DFT results

a learned potential run on Hg₂FeWO₆ (space group P1) finished: height above the crystal of the lowest other structure that a search finds, as a learned potential alone relaxes both = 29 meV per atom